## MgHfBi (I4/mmm, tetragonal)
r2SCAN meta-GGA results
modulus of rigidity (G): 35 GPa
tensile modulus: 89 GPa

## TmLuOs (Pnma, orthorhombic), (001) slab
r2SCAN meta-GGA results
surface formation energy: 1.3 J m-2

## Y₂Ir₅B₄ (Fmmm, orthorhombic)
DFT (PBEsol) results
net magnetic moment μ: 0.0 Bohr magnetons per atom

## DyCd3 (Cmcm)
r2SCAN meta-GGA results
enthalpy of formation: -0.3 eV/atom

## Mo₂TeSe₃ (P3m1, trigonal)
HSE06+D3 results
enthalpy of formation: -0.6 eV/atom

## Pb₃V₂O₈ (P2₁/c, monoclinic)
HSE06, of the electrons alone, at long wavelengths results
optical birefringence: 0.097
real part of the refractive index: 2.125

## YSc₅N₆ (C2/m, monoclinic), Se_N defect
a hydrogen-like model (on r²SCAN's band mass) results
remark: a hydrogen-like estimate
E_C − E_D (HSE06): 0.00 eV
deepest defect level from the nearest band edge (HSE06): 0.00 eV

## PbPt₇(SO₄)₈ (P-1, triclinic), (121) slab
r2SCAN meta-GGA results
remark: may be polar
surface formation energy: 0.6 J m-2